With LAK on r2SCAN geometries, we obtain for an In atom (bonded to 6 O; to 5 O without the defect; 2.03 Å from the defect) at an O vacancy (charge +2; the missing O was bonded to 4 In; nearest metals In at 2.0 Å, In at 2.2 Å, In at 2.3 Å, In at 2.3 Å and Ga at 3.4 Å) in a-InGaZnO (In:Ga:Zn = 10:1:1) (remark: such values missed their lab check, which had only other elements; a learned potential made the glass) a nuclear quadrupole interaction constant C_Q(¹¹⁵In) of -116 MHz. With harmonic transition-state theory on RPBE//rev-vdW-DF2, we obtain for RhCl2(ad) → RhCl(ad) + Cl(ad) on Al/Rh-terminated RhAl(110) precovered with 4.9 × 10¹⁴ I atoms/cm² (A = 1.01 nm²) (remark: the saddle has no imaginary mode on a rigid slab) a log10(kf/s⁻¹) at 200 °C of 10.1, a log10(kf/s⁻¹) at 300 °C of 10.6, a log10(kf/s⁻¹) at 400 °C of 11.0 and a log10 kb (s⁻¹ per site, unit coverages) at 300 °C of 6.3. Calculations on an O vacancy with added H near the interface of amorphous Al2O3 on β-Ga2O3(-201) (0.7 Å into the amorphous Al2O3 from interface 2) with HSE (remark: one site in one model; a lower structure may be missing; the passivant doesn't stay bonded at the defect; its depth differs with its charge; not checked against measurements) yield a binding energy (positive if bound) relative to a free H atom (Fermi level at the VBM of β-Ga2O3) of 6.43 eV and a binding energy (positive if bound) relative to a free H atom (Fermi level at mid-gap of β-Ga2O3) of 4.33 eV. With ωB97X-D3(BJ), we obtain for the reactant complex (RC) of the protolysis RhCl(CO)2(g) + PH3(g) → Rh(PH2)(CO)2(g) + HCl(g) (multiplicity = 1) a rhodium–chlorine distance for the bond that the reaction cleaves of 2.33 Å, a Mayer bond order (MBO) of the Rh–Cl bond cleaved during the reaction of 0.68, a hydrogen–phosphorus distance for the bond that the reaction cleaves of 1.40 Å, a Mayer bond order (MBO) of the H–P bond cleaved during the reaction of 0.95, a separation of the rhodium and phosphorus atoms between which the reaction forms a bond of 2.29 Å and a Mayer bond order (MBO) of the Rh–P bond created during the reaction of 0.72.